Computed values

Ba2FeScO6 (Fm-3m) by r²SCAN+U => mean Ba on-site force constant 135 N/m, mean Fe on-site force constant 385 N/m, mean Sc on-site force constant 182 N/m, mean O on-site force constant 145 N/m
Sr2Pt3O8 (R-3m) by DFT (r2SCAN) => mean Sr on-site force constant 146 N/m, mean Pt on-site force constant 644 N/m, mean O on-site force constant 232 N/m
Bi2ZnF12 (P-1) by r²SCAN+rVV10 => mean Bi on-site force constant 626 N/m, mean Zn on-site force constant 167 N/m, mean F on-site force constant 132 N/m
FeTh2Se5 (C2/c) by DFT (r2SCAN) => mean Fe on-site force constant 53 N/m, mean Th on-site force constant 133 N/m, mean Se on-site force constant 98 N/m
RhAsSe (P2_13) by DFT (r2SCAN) => mean Rh on-site force constant 256 N/m, mean As on-site force constant 214 N/m, mean Se on-site force constant 198 N/m
BaNd2PtO5 (P4/mbm) by DFT (r2SCAN) => mean Ba on-site force constant 71 N/m, mean Nd on-site force constant 216 N/m, mean Pt on-site force constant 431 N/m, mean O on-site force constant 165 N/m
Sr6Sc2Al4O15 (C2) by DFT (r2SCAN) => mean Sr on-site force constant 115 N/m, mean Sc on-site force constant 266 N/m, mean Al on-site force constant 471 N/m, mean O on-site force constant 210 N/m
CrCl3 (C2/m) by r²SCAN+U+rVV10 => mean Cr on-site force constant 233 N/m, mean Cl on-site force constant 106 N/m
U(PO4)Cl (Cmcm) by r²SCAN+U => mean U on-site force constant 285 N/m, mean P on-site force constant 971 N/m, mean O on-site force constant 320 N/m, mean Cl on-site force constant 63 N/m
WTeO6 (R-3) by DFT (r2SCAN) => mean W on-site force constant 628 N/m, mean Te on-site force constant 696 N/m, mean O on-site force constant 259 N/m
K2Fe(SO4)2·2H2O (P-1) by r²SCAN+U => mean K on-site force constant 41 N/m, mean Fe on-site force constant 167 N/m, mean H on-site force constant 273 N/m, mean S on-site force constant 1221 N/m, mean O on-site force constant 395 N/m
LaCuSe2 (P2_1/c) by r²SCAN+rVV10 => mean La on-site force constant 92 N/m, mean Cu on-site force constant 68 N/m, mean Se on-site force constant 108 N/m